Computed values

formula; symmetry; theory; remark; result
monoclinic ordered BeCd0.5Zn0.5TeSe; Cm; GGA-PBEsol; -; "density 5.417 g/cm³; mean distance to the nearest neighbour 2.369 Å; lattice constant a 13.49 Å; lattice constant b 4.003 Å; lattice constant c 7.016 Å; β of the conventional cell 99.78 °"
orthorhombic ordered Rb1.5K0.5HgO2; Amm2; GGA-PBEsol; -; "density 5.392 g/cm³; mean distance to the nearest neighbour 2.274 Å; lattice constant a 5.753 Å; lattice constant b 5.760 Å; lattice constant c 14.14 Å; mean distance from K to its 5 nearest neighbours 2.859 Å"
monoclinic C1 Hf5 N1 P3; Cm; r2SCAN meta-GGA; -; "density 10.69 g/cm³; mean distance to the nearest neighbour 2.327 Å; lattice constant a 10.92 Å; lattice constant b 5.012 Å; lattice constant c 7.904 Å; β of the conventional cell 133.4 °"
cubic ordered HgSe0.25S0.75; P-43m; DFT-LDA; -; "density 7.912 g/cm³; mean distance to the nearest neighbour 2.544 Å; lattice constant a 5.898 Å; mean distance from Se to its 4 nearest neighbours 2.618 Å; mean distance from S to its 4 nearest neighbours 2.533 Å"
AlIn2P2As; Cm; GGA-PBEsol; -; "density 4.462 g/cm³; mean distance to the nearest neighbour 2.456 Å; lattice constant a 15.19 Å; lattice constant b 4.095 Å; lattice constant c 9.790 Å; β of the conventional cell 105.8 °"
orthorhombic ordered In0.125Ga0.125Al0.75; Immm; GGA-PBEsol; -; "density 4.099 g/cm³; mean distance to the nearest neighbour 2.897 Å; lattice constant a 5.793 Å; lattice constant b 5.801 Å; lattice constant c 8.351 Å; mean distance from Ga to its 12 nearest neighbours 2.917 Å"
In2GaAl9N12; P31m; GGA-PBEsol; -; "density 4.341 g/cm³; mean distance to the nearest neighbour 1.912 Å; lattice constant a 5.516 Å; lattice constant c 10.31 Å; mean distance from Ga to its 4 nearest neighbours 1.924 Å; mean distance from In to its 4 nearest neighbours 2.095 Å"
Hf2ZrSnO8; Cm; GGA-PBE; -; "density 6.679 g/cm³; mean distance to the nearest neighbour 2.073 Å; lattice constant a 11.47 Å; lattice constant b 4.012 Å; lattice constant c 8.020 Å; β of the conventional cell 110.6 °"
La2Ni4Zn3Ge3; P6/mmm; GGA-PBEsol; -; "density 8.001 g/cm³; mean distance to the nearest neighbour 2.593 Å; lattice constant a 5.282 Å; lattice constant c 7.958 Å; mean distance from Ni to its 6 nearest neighbours 2.507 Å"
InGaAsBi; R3m; GGA-PBEsol; -; "density 6.461 g/cm³; mean distance to the nearest neighbour 2.625 Å; lattice constant a 4.407 Å; lattice constant c 85.89 Å; mean distance from As to its 4 nearest neighbours 2.610 Å"
monoclinic ordered Na0.5Li1.5CO3; C2/m; GGA-PBE; doubtful; "density 1.965 g/cm³; lattice constant a 9.677 Å; lattice constant c 5.850 Å; β of the conventional cell 91.26 °; mean distance from Na to its 6 nearest neighbours 2.359 Å"
Cs4Sn3PbI12; Pm; GGA-PBE; -; "density 4.566 g/cm³; mean distance to the nearest neighbour 3.326 Å; lattice constant a 10.88 Å; lattice constant b 4.836 Å; lattice constant c 18.09 Å; β of the conventional cell 90.13 °"
tetragonal Br4 I2 Na2 Pd1; I4/mmm; r2SCAN meta-GGA; -; "density 4.112 g/cm³; mean distance to the nearest neighbour 2.818 Å; lattice constant a 8.202 Å; lattice constant c 8.713 Å; mean distance from Na to its 8 nearest neighbours 3.654 Å"
monoclinic Al2 Ga9 In1 N12; Cm; GGA-PBEsol; -; "density 5.799 g/cm³; mean distance to the nearest neighbour 1.930 Å; lattice constant a 11.78 Å; lattice constant b 9.600 Å; lattice constant c 5.533 Å; β of the conventional cell 118.0 °"
monoclinic ordered SiSe0.5S1.5; C2; GGA-PBE; -; "density 2.642 g/cm³; mean distance to the nearest neighbour 2.179 Å; lattice constant a 10.42 Å; lattice constant b 5.673 Å; lattice constant c 5.801 Å; β of the conventional cell 122.1 °"
monoclinic ordered Cd0.5Zn0.375Hg0.125Se; Cm; GGA-PBE; -; "density 5.608 g/cm³; mean distance to the nearest neighbour 2.557 Å; lattice constant a 12.04 Å; lattice constant b 8.510 Å; lattice constant c 8.544 Å; β of the conventional cell 90.01 °"